Simulation summary

According to rev-vdW-DF2, SiH2Cl2(ads) → SiH2Cl(ads) + Cl(ads) on Si-terminated TaSi2(10-12), CH3-precovered at 7.9 nm⁻² (1.53 nm² cell) (remark: this method missed its lab check on clean surfaces' barriers; the surface itself rearranges; the layer has a lower arrangement that the search missed; the layer rearranges into a higher form than its reference, and a lower one may exist; the barrier may be far too high, as the top wasn't joined to the reactant; no saddle, as the path falls straight to the products; further bonds break past the saddle) has an E_max(proposed path) − E(separately adsorbed products) of 3.07 eV.
At the HSE06 on r2SCAN geometries level, a Ga atom (bonded to 4 O; 3.31 Å from the defect) at an O vacancy with one H 3.0 Å away (charge -1; as H on metal; the missing O was bonded to 3 Ga; the metals nearest to the vacant site are Ga at 1.0 Å, Ga at 1.8 Å, Ga at 2.5 Å, Ga at 3.0 Å and Ga at 3.2 Å) in Ga2O3 in the amorphous state (remark: such values missed their lab check; a learned potential made the glass; metals trap two of the electrons; includes a lasting rearrangement of the glass) shows a ⁷¹Ga quadrupole coupling C_Q (eQV_zz/h) of 12.2 MHz.
At the HISS level, a vacancy of As in zinc-blende AlAs (F-43m) (net spin 0 μB at charge +3 and 1 μB at charge +2) (remark: one charge is never the lowest (negative U); such values missed their lab check) shows a vertical PL energy, conduction band electron captured by the defect at q = +3 of 1.27 eV, a Franck-Condon photoionization energy for electron release from charge +2 of 2.32 eV, a vertical PL energy, valence band hole captured by the defect at q = +2 of 0.06 eV and a vertical excitation energy from the VBM to the defect level, initial charge state +3 of 1.11 eV.
At the HSE06-D3(BJ)//r2SCAN+rVV10 level, the etch step H2O2(g) → H2O (near the surface, with no covalent bond to it) + O (on the site's neighbour Si and a further Si), with the surface's Si-Si parted (the first reaction of H2O2 near the Si-Si back bond of (*Si)2(*SiH)SiH; biaxially strained by -2%) on (2×1) Si(100) with one hydrogen atom chemisorbed on each atom of the surface dimers (1.14 nm² cell) (remark: not checked against measurements; a structure isn't fully relaxed) shows a reaction energy ΔEr (product relative to isolated reactants) of -2.08 eV.
At the r2SCAN+rVV10 level, the reaction NH3 → NH2* + H* (dissociative adsorption) on uncovered InAs(110) surface (1.57 nm² cell) shows a q_Bader of the reacting In atom at the TS of 1.02 e, a q_Bader of the reacting As atom at the TS of -0.53 e, a q_Bader of the reacting N atom at the TS of -1.23 e and a q_Bader of the reacting H atom at the TS of 0.04 e.
At the r2SCAN level, Si-doped BP (F-43m, 6.25% of P sites substituted, 2.7×10²¹ cm⁻³) (periodic array of neutral dopants, at the undoped r2SCAN lattice, no spin-orbit coupling) (remark: not checked against measurements) shows an E_VBM − EF of the pure host at equal hole concentration with a homogeneous compensating background charge of 0.550 eV.
According to r2SCAN, a Ga atom (bonded to 5 O; 3.01 Å from the defect) at an O vacancy holding two H (charge 0; as two H on metals; the missing O was bonded to 3 Ga; nearest metals Ga at 1.9 Å, Ga at 2.1 Å, Ga at 2.6 Å, Ga at 3.0 Å and Ga at 3.4 Å) in amorphous gallium zinc oxide with an atomic Ga:Zn ratio of 5:1 (remark: such values missed their lab check; a learned potential made the glass) has a ⁷¹Ga quadrupole coupling C_Q (eQV_zz/h) of 25.5 MHz and an asymmetry ηQ of the quadrupole coupling tensor of 0.28.
According to DD-PBE0 on HSE06 geometries, Ag_{Si} in 4H-SiC (4H polytype, charge -1, spin 1, on the hexagonal site of Si, about C3v symmetry, nucleus: C with 4 Si at 1.87 to 1.89 Å, 2.91 Å from the atom with the most spin, mean of 6 alike) has an isotropic ¹³C hyperfine coupling constant of 6.97 MHz, a dipolar ¹³C hyperfine coupling constant T (A∥ = a_iso + 2T) of 2.24 MHz and a spin density integrated over the atom's Voronoi cell of 0.040 electrons.
At the r2SCAN molecular dynamics level, one impact of a neutral 50 eV Ar atom on (0001) surface of α-quartz SiO2 with 9.7 geminal silanols per nm², after 6.3 OH/nm² have been substituted by F (incident along the normal, on a line that passes 0.42 Å from F at the top and 1.70 Å from H 0.1 Å below the top, slab at 0 K, depths below the host's highest atom, negative above it) (remark: one trajectory, not a mean) shows a projectile–nearest-atom separation at 29.4 fs of 2.03 Å, a projectile–nearest-atom separation at 39.9 fs of 2.18 Å, a projectile–nearest-atom separation at 95.5 fs of 2.48 Å, a projectile–nearest-atom separation at 131.1 fs of 1.79 Å, a projectile–nearest-atom separation at 157.7 fs of 2.50 Å and a projectile–nearest-atom separation at 210.6 fs of 3.52 Å.
At the PBE0-D3(BJ)/SMD//B3LYP-D4 level, the aqueous oxidation of the Si-P bond of SiH2(OH)-PH2 (a cluster model of phosphorus-doped silicon) by H2O2 with HF (3 further explicit waters, etchant at 1 mol/L, its parts already together, an alternative to the lowest path found, multistep oxidation) (remark: this method missed its lab check) shows a largest free energy barrier at 25 °C measured from the reactants or any preceding minimum of 90.0 kJ mol⁻¹.
According to PBEsol, the B-decorated (001) Σ5 twist GB in BCC W (1.0 solute atoms per nm²) (remark: the same calculation in r2SCAN missed its lab check) has a min. E_seg, E(most stable segregation site) − E(most stable site in bulk W) of -4.32 eV.
At the r2SCAN+rVV10//rev-vdW-DF2 level, chemisorbed atomic O adlayer on mixed Al/Cu-terminated θ-CuAl2(101) (1.41 nm² cell) (remark: not checked against measurements; the surface itself rearranges; may be far too high, as forms that rebuild the surface were set aside; the thin slab's top layer has slid) shows a mean reaction energy per adsorbate for forming the adlayer from O2(g), at 13.5 nm⁻² of -4.50 eV.
At the r2SCAN ΔSCF on r2SCAN+rVV10 geometries level, a surface Zn atom (bonded to 4 O; 1.3 Å below the adsorbate-free surface's top heavy atom) beside intact adsorbed HCOOH on hydroxylated wurtzite ZnO(0001) (5.6 bridging OH/nm²) (coverage 0.92 per nm²) (remark: the slab has an unscreened polarization field; the slab's own field lowers the top's lines by roughly 0.2 eV against the substrate's; its calibration, in a metal, may not carry over; at best metastable, as a reacted form is lower; a bond of the surface opens) shows a BE(Zn 2p3/2) relative to E_vac of the surface prior to adsorption (single-line experimental calibration) of 1024.78 eV.
According to PBEsol on HSE06 geometries, a Va_{N}-Ga_{Al} pair in wurtzite AlN (charge +2, spin 1/2, about Cs symmetry, nucleus: N with 4 Al at 1.84 to 1.92 Å, 3.71 Å from the atom with the most spin, mean of 2 alike) has a ¹⁴N Fermi contact hyperfine constant of 4.04 MHz, a nitrogen-14 anisotropic hyperfine parameter (A∥ − a)/2 of 1.51 MHz, a quadrupolar coupling constant CQ for nitrogen-14 of 0.44 MHz and a spin density integrated over the atom's Voronoi cell of 0.029 electrons.
According to rev-vdW-DF2, CH3N(CH3)CH2CH2NCH2 adsorbed on the (10-11) facet of Ni2Al3 with Al as the terminating layer (remark: this method missed its lab check on binding energies) has a harmonic-oscillator adsorption free energy at 10 Pa, 200 °C of -1.55 eV, a harmonic-oscillator adsorption free energy at 10 Pa, 300 °C of -1.22 eV and a harmonic-oscillator adsorption free energy at 10 Pa, 400 °C of -0.90 eV.
According to r2SCAN, rutile GeO2:W (P42/mnm) with W_Ge on 6.25% of Ge sites, 2.2×10²¹ cm⁻³ (periodic array of neutral dopants, at the undoped r2SCAN lattice, site symmetry mmm, no spin-orbit coupling) (remark: not checked against measurements; another form is close in energy, and other methods may prefer it; dopant states pin the Fermi level, so the carrier count is an estimate) has a second-lowest majority-spin W d conduction-band level, mean energy above the VBM of 3.70 eV, a lower edge of the second-lowest majority-spin W d resonance in the conduction band relative to the valence band maximum of 3.65 eV, a second-lowest majority-spin W d CB-level top, E − E_VBM of 3.75 eV, a filling of the second-lowest majority-channel W d resonance in the conduction band of 0.0 % and a fraction on the tungsten atom of the second-lowest majority-spin W d level in the conduction band of 76 %.